With r²SCAN, we obtain for the Sc-Mg-Pt compound Sc3MgPt2 (Pmc2_1, No. 26) a colour CIELAB (L*) of 75, a colour CIELAB (a*) of 2, a colour CIELAB (b*) of 9 and a colour CIELAB (C*) of 9. With r²SCAN, we obtain for Zr2PtZn (P4/mmm) a plasma frequency of 4.57 eV, a rms Fermi velocity of 4.52 ×10⁵ m/s, a resistivity times mean free path of 11.2 ×10⁻¹⁶ Ω m², a lowest plasma frequency of 4.39 eV, a highest plasma frequency of 4.67 eV and a resistivity times mean free path along best axis of 10.9 ×10⁻¹⁶ Ω m². With r²SCAN+rVV10, we obtain for lanthanum ditelluride (Pma2, No. 28) a wavelength (dip in reflectance) of 550 nm and a reflectance (dip in reflectance) of 31 %. With r²SCAN, we obtain for Sc2Rh4Ir2C (I4/mmm) a colour CIELAB (L*) of 79, a colour CIELAB (a*) of -3, a colour CIELAB (b*) of 2 and a colour CIELAB (C*) of 3.